Simulation summary

When single Sb atom on freestanding pristine monolayer MoS2 in the 1H phase (where it lands, in a periodic sheet of 81 atoms) is calculated with r2SCAN+rVV10, the highest occupied level relative to vacuum on the atom side is -4.89 eV and the lowest unoccupied level relative to vacuum on the atom side is -4.43 eV.
We ran HSE06+rVV10 on r2SCAN+rVV10 geometries on lone rhenium atom on a free-standing one-layer 1H-MoS2 membrane with a small pore of two neighbouring missing S columns (where it lands, in a periodic sheet of 77 atoms) and found that its highest occupied level relative to vacuum on the atom side is -5.81 eV and its lowest unoccupied level relative to vacuum on the atom side is -4.98 eV.
When single Re atom on freestanding 1H-phase WSe2 monolayer with two Se vacancies on opposite faces at nearest sites (where it lands, in a periodic sheet of 79 atoms) is calculated with HSE06+rVV10 on r2SCAN+rVV10 geometries, the highest occupied level relative to vacuum on the atom side is -4.77 eV and the lowest unoccupied level relative to vacuum on the atom side is -3.84 eV.
When single Cu atom on unsupported 1H-phase MoS2 monolayer with one Mo atom removed (where it lands, in a periodic sheet of 80 atoms) is calculated with HSE06+rVV10 on r2SCAN+rVV10 geometries, the highest occupied level relative to vacuum on the atom side is -6.00 eV and the lowest unoccupied level relative to vacuum on the atom side is -5.17 eV.
When single Ru atom on Te-deficient freestanding monolayer 1H-MoTe2, one Te atom removed from the top surface (where it lands from above, in a periodic sheet of 62 atoms) is calculated with r2SCAN+rVV10, the highest occupied level relative to vacuum on the atom side is -5.00 eV and the lowest unoccupied level relative to vacuum on the atom side is -4.40 eV.
We ran HSE06+rVV10 on r2SCAN+rVV10 geometries on single iron adatom on suspended monolayer PtSe2 (1T polytype) without defects (where it lands, in a periodic sheet of 48 atoms) (remark: the spin state depends on the k-mesh) and found that its highest occupied level relative to vacuum on the atom side is -4.62 eV and its lowest unoccupied level relative to vacuum on the atom side is -4.19 eV.
When free-standing monolayer 1H-MoSe2 with a vacancy of one Mo and all its six Se neighbours (in a periodic sheet of 74 atoms) is calculated with HSE06+rVV10 on r2SCAN+rVV10 geometries, the absolute HOMO level on the vacuum scale is -5.64 eV and the absolute LUMO level on the vacuum scale is -4.82 eV.
We ran HSE06+rVV10 on r2SCAN+rVV10 geometries on one Ir atom on free-standing monolayer 1H-MoS2 with one S vacancy in the top face, under 6% biaxial tensile strain (where it lands from above, in a periodic sheet of 80 atoms) and found that its highest occupied level relative to vacuum on the atom side is -5.97 eV and its lowest unoccupied level relative to vacuum on the atom side is -5.31 eV.
We ran HSE06+rVV10 on r2SCAN+rVV10 geometries on free-standing monolayer 1H-WSe2 with two neighbouring Se vacancies in the upper face (in a periodic sheet of 79 atoms) and found that its highest filled level relative to the vacuum (upper face) is -5.62 eV and its lowest empty level relative to the vacuum (upper face) is -4.10 eV.
When one Al atom on free-standing monolayer 1H-MoS2 with a vacancy of one Mo and all its six S neighbours (where it lands, in a periodic sheet of 74 atoms) is calculated with r2SCAN+rVV10, the highest occupied level relative to vacuum on the atom side is -5.92 eV and the lowest unoccupied level relative to vacuum on the atom side is -5.52 eV.
When free-standing monolayer InSe with one Se vacancy in the upper face (in a periodic sheet of 63 atoms) is calculated with r2SCAN+rVV10, the highest filled level relative to the vacuum (upper face) is -5.92 eV and the lowest empty level relative to the vacuum (upper face) is -4.20 eV.
We ran HSE06+rVV10 on r2SCAN+rVV10 geometries on one Sn atom on free-standing monolayer 1H-WS2 with one S vacancy in the upper face (where it lands from above, in a periodic sheet of 80 atoms) and found that its highest occupied level relative to vacuum on the atom side is -5.69 eV and its lowest unoccupied level relative to vacuum on the atom side is -4.67 eV.
We ran r2SCAN+rVV10 on lone potassium atom on a free-standing one-layer 1H-MoS2 membrane with a top-side S vacancy dimer (where it lands from above, in a periodic sheet of 79 atoms) and found that its highest occupied level relative to vacuum on the atom side is -4.66 eV and its lowest unoccupied level relative to vacuum on the atom side is -4.20 eV.
When Bi adatom on free-standing 1H-WSe2 monolayer with a WSe_6 vacancy, one W removed with all six nearest Se (where it lands, in a periodic sheet of 74 atoms) is calculated with r2SCAN+rVV10, the highest occupied level relative to vacuum on the atom side is -5.30 eV and the lowest unoccupied level relative to vacuum on the atom side is -5.13 eV.
We ran HSE06+rVV10 on r2SCAN+rVV10 geometries on single Co atom on freestanding 1H-phase MoTe2 monolayer with two Te vacancies on opposite faces at nearest sites (where it lands, in a periodic sheet of 61 atoms) and found that its highest occupied level relative to vacuum on the atom side is -5.02 eV and its lowest unoccupied level relative to vacuum on the atom side is -3.86 eV.
We ran r2SCAN+rVV10 on one Cu atom on free-standing monolayer 1H-MoSe2 with a vacancy of one Mo and three of its Se neighbours (cut from the upper face) (where it lands from above, in a periodic sheet of 77 atoms) and found that its highest occupied level relative to vacuum on the atom side is -5.34 eV and its lowest unoccupied level relative to vacuum on the atom side is -4.98 eV.
When one Y atom on free-standing pristine monolayer 1T-HfSe2 (where it lands, in a periodic sheet of 48 atoms) is calculated with HSE06+rVV10 on r2SCAN+rVV10 geometries (remark: the spin state depends on the k-mesh), the highest occupied level relative to vacuum on the atom side is -4.16 eV and the lowest unoccupied level relative to vacuum on the atom side is -3.77 eV.
We ran HSE06+rVV10 on r2SCAN+rVV10 geometries on Hf adatom on a free-standing InSe monolayer containing a single top-layer Se vacancy (where it lands from above, in a periodic sheet of 63 atoms) and found that its highest occupied level relative to vacuum on the atom side is -5.40 eV and its lowest unoccupied level relative to vacuum on the atom side is -3.95 eV.
When one Cu atom on free-standing monolayer h-BN with a single B vacancy, at 6% biaxial tension (where it lands, in a periodic sheet of 71 atoms) is calculated with HSE06+rVV10 on r2SCAN+rVV10 geometries, the highest occupied level relative to vacuum on the atom side is -6.66 eV and the lowest unoccupied level relative to vacuum on the atom side is -4.71 eV.
When one Mo adatom on free-standing monolayer 1H-MoS2 with two S vacancies, one per face at the closest possible separation, under 2% biaxial tensile strain (where it lands, in a periodic sheet of 79 atoms) is calculated with r2SCAN+rVV10, the highest occupied level relative to vacuum on the atom side is -5.53 eV and the lowest unoccupied level relative to vacuum on the atom side is -4.80 eV.
When one W atom on free-standing monolayer 1H-MoS2 with a vacancy of one Mo and three of its S neighbours (cut from the upper face) (where it lands from above, in a periodic sheet of 77 atoms) is calculated with HSE06+rVV10 on r2SCAN+rVV10 geometries, the highest occupied level relative to vacuum on the atom side is -6.10 eV and the lowest unoccupied level relative to vacuum on the atom side is -5.24 eV.
When single Ag atom on unsupported 1H-phase MoSe2 monolayer with one substitutional O at an upper-face Se site (where it lands from above, in a periodic sheet of 81 atoms) is calculated with r2SCAN+rVV10, the highest occupied level relative to vacuum on the atom side is -4.43 eV and the lowest unoccupied level relative to vacuum on the atom side is -4.03 eV.
When one Ag atom on free-standing monolayer 1H-WS2 with two neighbouring S vacancies in the upper face (where it lands from above, in a periodic sheet of 79 atoms) is calculated with r2SCAN+rVV10, the highest occupied level relative to vacuum on the atom side is -4.80 eV and the lowest unoccupied level relative to vacuum on the atom side is -4.45 eV.
We ran r2SCAN+rVV10 on one Cu atom on free-standing monolayer 1T-ZrS2 with two S vacancies, one in each face and as close as they can be (where it lands, in a periodic sheet of 46 atoms) and found that its highest occupied level relative to vacuum on the atom side is -5.21 eV and its lowest unoccupied level relative to vacuum on the atom side is -5.09 eV.
When 1T-PtSe2 monolayer, free-standing, with one top-side Se point vacancy and one Bi atom (where it lands from above, in a periodic sheet of 47 atoms) is calculated with HSE06+rVV10 on r2SCAN+rVV10 geometries, the highest occupied level relative to vacuum on the atom side is -5.58 eV and the lowest unoccupied level relative to vacuum on the atom side is -5.19 eV.
We ran HSE06+rVV10 on r2SCAN+rVV10 geometries on one Ru atom on free-standing monolayer 1H-MoS2 with one S vacancy in the top face, under 6% biaxial tensile strain (where it lands from above, in a periodic sheet of 80 atoms) and found that its highest occupied level relative to vacuum on the atom side is -6.01 eV and its lowest unoccupied level relative to vacuum on the atom side is -5.17 eV.
When single Ta atom on unsupported 1H-phase MoS2 monolayer with one Mo atom removed (where it lands, in a periodic sheet of 80 atoms) is calculated with HSE06+rVV10 on r2SCAN+rVV10 geometries, the highest occupied level relative to vacuum on the atom side is -6.40 eV and the lowest unoccupied level relative to vacuum on the atom side is -5.92 eV.
We ran r2SCAN+rVV10 on single Pt atom on Te-deficient freestanding monolayer 1H-MoTe2, one Te atom removed from the top surface (where it lands from above, in a periodic sheet of 62 atoms) and found that its highest occupied level relative to vacuum on the atom side is -5.03 eV and its lowest unoccupied level relative to vacuum on the atom side is -4.10 eV.
We ran HSE06+rVV10 on r2SCAN+rVV10 geometries on a single Li adatom on free-standing monolayer h-BN with one B monovacancy under 2% biaxial tensile strain (where it lands, in a periodic sheet of 71 atoms) and found that its highest occupied level relative to vacuum on the atom side is -6.15 eV and its lowest unoccupied level relative to vacuum on the atom side is -4.11 eV.
When one Sb atom on free-standing monolayer 1H-WS2 with one S vacancy in the upper face (where it lands from above, in a periodic sheet of 80 atoms) is calculated with r2SCAN+rVV10, the highest occupied level relative to vacuum on the atom side is -5.76 eV and the lowest unoccupied level relative to vacuum on the atom side is -5.48 eV.
When 1T-PtS2 monolayer, free-standing, with one top-side S point vacancy and one K atom (where it lands from above, in a periodic sheet of 47 atoms) is calculated with r2SCAN+rVV10, the highest occupied level relative to vacuum on the atom side is -4.61 eV and the lowest unoccupied level relative to vacuum on the atom side is -4.16 eV.
When one Re atom on free-standing pristine monolayer 1T-HfS2 (where it lands, in a periodic sheet of 48 atoms) is calculated with HSE06+rVV10 on r2SCAN+rVV10 geometries, the highest occupied level relative to vacuum on the atom side is -5.76 eV and the lowest unoccupied level relative to vacuum on the atom side is -4.85 eV.